Computed values

bare ruthenium(0001) versus amorphous HfO2, OH coverage 6.7 nm⁻², initial uptake of bis(ethylcyclopentadienyl)ruthenium after the inhibitor butylphosphonic acid (100 Pa; a layer with a one-molecule gap in each cell wherever it stays), p_precursor = 10 Pa; transition-state theory on rev-vdW-DF2//r2SCAN+rVV10 (no better than guessing on published processes) (remark: this method missed its lab check on sticking probabilities; first steps on ideal surfaces, not a film's selectivity; one patch of a glass that a learned potential made; this approach missed its lab check on selectivity; uptake on HfO2 is rough; uptake on Ru(0001) is rough); decadic logarithm of the uptake rate ratio r(Ru(0001))/r(HfO2) at 150 °C: -6.0; decadic logarithm of the uptake rate ratio r(Ru(0001))/r(HfO2) at 250 °C: -4.8